Calculated properties

Q: What does RPBE//rev-vdW-DF2 give for acac ligand transfer from adsorbed Ir(acac)2 to the Ir(111) surface leaving adsorbed Ir(acac) (acac: acetylacetonate) (remark: this method puts whole depositions too far uphill)?
A: The ΔE_rxn (species adsorbed separately) is -0.38 eV.

Q: What does RPBE//rev-vdW-DF2 give for Mo(CH3C(O)CC(CH3)O)(acac)(ads) → Mo(acac)(ads) + CH3C(O)CC(CH3)O(ads) on Mo(110) (acac: acetylacetonate) (remark: this method puts whole depositions too far uphill)?
A: The ΔE_rxn (species adsorbed separately) is -0.14 eV.

Task: estimate the ωB97M-V//r2SCAN+rVV10 result for the reaction O-H* + Ru(cymene)(chd) → O-Ru(chd)(cymene·H)* (Ru(cymene)(chd) = (1,3-cyclohexadiene)(p-cymene)ruthenium) on amorphous HfO2 with 6.7 OH per nm² (1.19 nm² cell) (remark: not checked against measurements; one patch of a glass that a learned potential made).
Answer: ΔE, separated reactants → adsorbed products -0.17 eV

Q: What does RPBE//rev-vdW-DF2 give for the dissociation of cyclo[C(CC)CHCHC(CO)CHCH]* into cyclo[C(CC)CHCHCCHCH]* and CO* on Ru(10-11) (remark: not checked against measurements)?
A: The ΔE_rxn (species adsorbed separately) is -0.16 eV.

Task: estimate the optB88-vdW//rev-vdW-DF2 result for the reaction Co(CO)2(NO)* → Co(CO)(NO)* + CO* on Co(0001) (remark: this method puts whole depositions too far uphill; a ligand is bound by another atom than usual).
Answer: ΔE_rxn (species adsorbed separately) -0.23 eV

Task: estimate the rev-vdW-DF2 result for the decomposition of surface-bound CH3C(CH2)CH3 to surface-bound CH3C(CH)CH3 and hydrogen adatom on Rh(111) (remark: not checked against measurements).
Answer: ΔE_rxn (species adsorbed separately) -0.15 eV

Q: What does rev-vdW-DF2 give for the reaction Ti(N(CH3)2)2* → Ti(CH3NCH2)(N(CH3)2)* + H* on N/Ti-terminated TiN(100) (remark: this method puts whole depositions too far uphill)?
A: The ΔE_rxn (species adsorbed separately) is 0.64 eV.

Task: estimate the HSE06-D3(BJ)//r2SCAN+rVV10 result for the reaction Si-H* + MoCl5 → Si-Cl* + MoHCl4 on α-cristobalite SiO2(101) with a surface Si-H density of 4.9 nm⁻² (1.63 nm² cell) (remark: not checked against measurements).
Answer: ΔE, separated reactants → adsorbed products -0.99 eV, ΔE_r for non-interacting reactants going to non-interacting products -0.46 eV and gaseous product desorption energy 0.53 eV

Q: What does r2SCAN on r2SCAN+rVV10 geometries give for the reaction Si-C + HBr → Si-Br + H-C of one molecule with one Si-C bond in amorphous Si28B24N54C8H10 cell representing SiBCN with 8 at.% H (at one 1.89 Å bond picked for a low transition state and as typical, with the attacked Si bonded to 2 N and 2 C, and the leaving C to 1 B and 3 Si at angles of 81°, 103° and 115° to the bond) (remark: the same calculation in r2SCAN+rVV10 missed its lab check on reaction energies; the glass is a bond-switching model; other bonds change too; this glass's gap and easiest reactions may be those of defects; the molecule splits at another bond first)?
A: The product-state energy with the free molecule plus empty glass as the zero of energy (negative = more stable) is 0.31 eV.

Task: estimate the r2SCAN+rVV10//rev-vdW-DF2 result for the reaction AlHBr* → AlBr* + H* on Al/Sc-terminated Al3Sc(111) (remark: this method puts whole depositions too far uphill).
Answer: ΔE_rxn (species adsorbed separately) -0.28 eV

Q: What does r2SCAN+rVV10 give for the reaction Mo(PhEt)2 → C16H19Mo* + H* (by C-H scission; Mo(PhEt)2 = bis(ethylbenzene)molybdenum) at a full inhibitor layer of acetic acid (bound by AcOH → C2H3O2* + ½ H2; 7.4 per nm²), less one molecule per cell, on bare W(110) slab (1.48 nm² cell) (remark: not checked against measurements)?
A: The ΔE, separated reactants → adsorbed products is 0.86 eV.

Q: What does HSE06-D3(BJ)//r2SCAN+rVV10 give for the etch step (*Si)GeF3 + F(g) → *Si• + GeF4(g) (F• breaking the last Ge-Si back bond, from the Ge side; once the site has reacted with 2 F2; Ge in place of the reacting Si atom) on (2×1) Si(100) with F on every dimer atom, one each (1.18 nm² cell) (remark: not checked against measurements; its electronic state is in doubt)?
A: The reaction energy from the separated reactants to the adsorbed products, before desorption is -3.19 eV and the energy change on desorption of the gaseous product is 0.48 eV.

Task: estimate the r2SCAN+rVV10//rev-vdW-DF2 result for the reaction CH3CH2CH* → CH3CH2C* + H* on Si/Ti-terminated C54-TiSi2(131) (axes a < b < c) (remark: not checked against measurements).
Answer: ΔE_rxn (species adsorbed separately) 0.24 eV

Task: estimate the RPBE//rev-vdW-DF2 result for the decomposition of surface-bound AlHI2 to surface-bound AlI2 and hydrogen adatom on Cu(111) (remark: this method puts whole depositions too far uphill).
Answer: ΔE_rxn (species adsorbed separately) -0.18 eV